DFT results

| crystal | space group | case | theory | remark | result |
|---|---|---|---|---|---|
| olivine-type Mg₂SiSe₄ | - | (011)-oriented surface, outermost layer half a layer of MgSe₂, subsurface Mg | r²SCAN | - | surface energy 0.55 J/m² |
| YSbS3 | P21/m | Te on Sb's site | r2SCAN+rVV10 with HSE06 band edges | further charges may be stable | emission width at 300 K (hole capture at charge -1) 0.34 eV |
| Ba2VN3 | Cmce | neutral N vacancy, site 8f at 0 0.1 0.37, N-rich | r²SCAN | - | formation energy 3.25 eV |
| Rb2CuTaSe4 | Fddd | Cu on Ta's site | r2SCAN+rVV10 with HSE06 band edges | - | transition level above valence band (+1/0) 0.47 eV; transition level below conduction band (+1/0) 2.44 eV; transition level above valence band (-1/-2) 2.12 eV; transition level below conduction band (-1/-2) 0.79 eV |